Simulation summary

r²SCAN predicts that rhombohedral CaUO4 (temperature: 300) has a share of the heat-carrying phonons' scattering that is by four-phonon collisions at 300 K by the Boltzmann equation in r2SCAN of 4 % and a free path beyond which half of the heat is carried at 300 K by the Boltzmann equation in r2SCAN of 20.2 nm.
r²SCAN predicts that ZnCN2 (space group Cmc21) (temperature: 300) has a share of the heat-carrying phonons' scattering that is by four-phonon collisions at 300 K by the Boltzmann equation in r2SCAN of 28 % and a free path beyond which half of the heat is carried at 300 K by the Boltzmann equation in r2SCAN of 35.1 nm.
r²SCAN predicts that scheelite-type KReO4 (temperature: 300) has a share of the heat-carrying phonons' scattering that is by four-phonon collisions at 300 K by the Boltzmann equation in r2SCAN of 20 % and a free path beyond which half of the heat is carried at 300 K by the Boltzmann equation in r2SCAN of 11.2 nm.
r²SCAN predicts that In2Se3 (space group C2/m) (temperature: 300) has a share of the heat-carrying phonons' scattering that is by four-phonon collisions at 300 K by the Boltzmann equation in r2SCAN of 16 % and a free path beyond which half of the heat is carried at 300 K by the Boltzmann equation in r2SCAN of 6.2 nm.
r²SCAN predicts that Sr3Co(CN)3 (space group P63/m) (temperature: 300) has a share of the heat-carrying phonons' scattering that is by four-phonon collisions at 300 K by the Boltzmann equation in r2SCAN of 30 % and a free path beyond which half of the heat is carried at 300 K by the Boltzmann equation in r2SCAN of 24.2 nm.
r²SCAN gives 3R-CuRhO2 (temperature: 300) a share of the heat-carrying phonons' scattering that is by four-phonon collisions at 300 K by the Boltzmann equation in r2SCAN of 22 % and a free path beyond which half of the heat is carried at 300 K by the Boltzmann equation in r2SCAN of 89.1 nm.
r²SCAN predicts that RhBO3 (space group R-3c) (temperature: 300, grain: 20) has a share of the heat-carrying phonons' scattering that is by four-phonon collisions at 300 K by the Boltzmann equation in r2SCAN of 3 % and a free path beyond which half of the heat is carried at 300 K by the Boltzmann equation in r2SCAN of 153.1 nm.
r²SCAN predicts that KAuO2 (space group Cmcm) (temperature: 300) has a share of the heat-carrying phonons' scattering that is by four-phonon collisions at 300 K by the Boltzmann equation in r2SCAN of 14 % and a free path beyond which half of the heat is carried at 300 K by the Boltzmann equation in r2SCAN of 12.5 nm.
r²SCAN gives Cs2NbSbO6 (space group P21/m) (temperature: 300) a share of the heat-carrying phonons' scattering that is by four-phonon collisions at 300 K by the Boltzmann equation in r2SCAN of 21 % and a free path beyond which half of the heat is carried at 300 K by the Boltzmann equation in r2SCAN of 3.6 nm.
r²SCAN gives Pb2UO5 (space group C2/c) (temperature: 300) a share of the heat-carrying phonons' scattering that is by four-phonon collisions at 300 K by the Boltzmann equation in r2SCAN of 12 % and a free path beyond which half of the heat is carried at 300 K by the Boltzmann equation in r2SCAN of 4.9 nm.
r²SCAN predicts that LaRhO3 (space group Pnma) (temperature: 300) has a share of the heat-carrying phonons' scattering that is by four-phonon collisions at 300 K by the Boltzmann equation in r2SCAN of 7 % and a free path beyond which half of the heat is carried at 300 K by the Boltzmann equation in r2SCAN of 31.2 nm.
r²SCAN gives LiGaF3 (space group P-1) (temperature: 300) a share of the heat-carrying phonons' scattering that is by four-phonon collisions at 300 K by the Boltzmann equation in r2SCAN of 20 % and a free path beyond which half of the heat is carried at 300 K by the Boltzmann equation in r2SCAN of 7.9 nm.
r²SCAN+rVV10 gives SrCdSnSe4 (space group Ama2) a share of the heat-carrying phonons' scattering that is by four-phonon collisions at 300 K by the Boltzmann equation in r2SCAN of 9 % and a lattice thermal conductivity in its best direction at 300 K by the Boltzmann equation in r2SCAN of 1.26 W/(m K).
r²SCAN gives Ba2ZnTeO6 (space group C2/m) (temperature: 300) a share of the heat-carrying phonons' scattering that is by four-phonon collisions at 300 K by the Boltzmann equation in r2SCAN of 26 % and a free path beyond which half of the heat is carried at 300 K by the Boltzmann equation in r2SCAN of 5.2 nm.
r²SCAN gives HgPbP14 (space group Pnma) (temperature: 300) a share of the heat-carrying phonons' scattering that is by four-phonon collisions at 300 K by the Boltzmann equation in r2SCAN of 8 % and a free path beyond which half of the heat is carried at 300 K by the Boltzmann equation in r2SCAN of 15.8 nm.
r²SCAN+rVV10 gives BaP3 (space group P21/c) a share of the heat-carrying phonons' scattering that is by four-phonon collisions at 300 K by the Boltzmann equation in r2SCAN of 6 % and a lattice thermal conductivity in its best direction at 300 K by the Boltzmann equation in r2SCAN of 2.18 W/(m K).
r²SCAN predicts that Ba3Ir(CN)3 (space group P63/m) (temperature: 300) has a share of the heat-carrying phonons' scattering that is by four-phonon collisions at 300 K by the Boltzmann equation in r2SCAN of 26 % and a free path beyond which half of the heat is carried at 300 K by the Boltzmann equation in r2SCAN of 32.8 nm.
r²SCAN gives AlGeF7 (space group Imma) (temperature: 300) a share of the heat-carrying phonons' scattering that is by four-phonon collisions at 300 K by the Boltzmann equation in r2SCAN of 29 % and a free path beyond which half of the heat is carried at 300 K by the Boltzmann equation in r2SCAN of 10.6 nm.
r²SCAN+rVV10 gives PdPt2S6 (space group P-3m1) (temperature: 300) a share of the heat-carrying phonons' scattering that is by four-phonon collisions at 300 K by the Boltzmann equation in r2SCAN of 5 % and a free path beyond which half of the heat is carried at 300 K by the Boltzmann equation in r2SCAN of 178.6 nm.
r²SCAN+rVV10 predicts that Hg3Cd3Sb2Br6 (space group P-3m1) has a share of the heat-carrying phonons' scattering that is by four-phonon collisions at 300 K by the Boltzmann equation in r2SCAN of 16 % and a lattice thermal conductivity in its best direction at 300 K by the Boltzmann equation in r2SCAN of 0.90 W/(m K).